Q: What does PET-OMat-S (machine-learned potential) give for Ce4Pt3AuIn2 [Amm2]?
A: The lowest optical phonon at the zone centre (negative if imaginary) is 50.78 cm⁻¹.

Task: estimate the rVV10 result for C8H4N2Se2 [P21/c].
Answer: lowest optical phonon at the zone centre (negative if imaginary) 33.90 cm⁻¹

Task: estimate the HSE result for V3Cu [Cmmm].
Answer: lowest optical phonon at the zone centre (negative if imaginary) 81.02 cm⁻¹

Task: estimate the GGA-PBEsol result for Al4GaP5 [I-4].
Answer: lowest optical phonon at the zone centre (negative if imaginary) 131.5 cm⁻¹